First-principles data

Compound	System	Functional	Remark	Result
F/NH-terminated a-Si3N4 (4.3 F/nm², 4.3 NH/nm²)	etch step (*N)3SiF + HF(g) + HF(g) → (*N)2SiF2 + *NH + HF(g) (HF breaking the Si-N back bond, with a second HF as the proton's relay), Si site with initial bond lengths Si-F 1.58 Å and Si-N 1.73, 1.77, 1.80 Å, breaking the 1.80 Å bond, 1.16 nm² cell	r2SCAN+rVV10	one patch of a glass that a learned potential made; one site of one small amorphous model; the surface is metastable, as it has a lower form	Si-F distance at the transition state (a bond that the reaction forms) 2.38 Å; F-H distance at the transition state (a bond that the reaction forms) 1.27 Å; N-H distance at the transition state (a bond that the reaction forms) 1.09 Å; F-H distance at the transition state (a bond that the reaction breaks, shorter of two) 1.03 Å; F-H distance at the transition state (a bond that the reaction breaks, longer of two) 1.52 Å; scissile Si–N bond length in the transition structure 1.98 Å
Si0.5Ge0.5(100)-(2×1):F (one F per dimer atom)	etch step (*Ge)(*Si)SiF2 + HF(g) → (*Ge)SiF3 + *SiH (HF breaking the Si-Si back bond; once the site has reacted with 1 F2), at the Si that starts bonded to F at 1.59, F at 1.59, Si at 2.34 and Ge at 2.38 Å, whose 2.34 Å bond breaks, 1.22 nm² cell	r2SCAN+rVV10	one random arrangement of the alloy	Si-F distance at the transition state (a bond that the reaction forms) 1.79 Å; Si-H distance at the transition state (a bond that the reaction forms) 1.90 Å; scissile F–H bond length in the transition structure 1.10 Å; TS bond distance of the Si–Si bond cleaved in the reaction 2.83 Å; TS imaginary frequency (lower bound) 721 cm-1
H/Si(100)-(2×1) with H-Si-Si-H dimers	etch step (*O)(*Si)(*SiH)SiF + HF(g) + H2O(g) → (*O)(*SiH)SiF2 + *SiH + H2O(g) (HF breaking the Si-Si back bond, with H2O as the proton's relay; O inserted in one of its back bonds), computational cell spanning 1.18 nm² in the surface plane	r2SCAN+rVV10	the saddle covers only a later part of the step	Si-F distance at the transition state (a bond that the reaction forms) 1.68 Å; O-H distance at the transition state (a bond that the reaction forms) 1.03 Å; Si-H distance at the transition state (a bond that the reaction forms) 2.45 Å; scissile F–H bond length in the transition structure 1.42 Å; scissile O–H bond length in the transition structure 1.00 Å; TS bond distance of the Si–Si bond cleaved in the reaction 2.75 Å
OH-terminated α-cristobalite SiO2(101) (4.9 single silanols/nm²)	etch step (*O)3Si(OH) + HF(g) → (*O)3SiF + H2O(g) (HF replacing OH), simulation cell with a 1.63 nm² cross-section parallel to the surface	r2SCAN+rVV10	-	silicon-fluorine distance in the transition-state geometry, for the bond that forms 1.99 Å; oxygen-hydrogen distance in the transition-state geometry, for the bond that forms 1.13 Å; r(F-H) at the TS, bond broken 1.23 Å; r(Si-O) at the TS, bond broken 1.73 Å; lower bound on the magnitude of the transition-state imaginary frequency 746 cm-1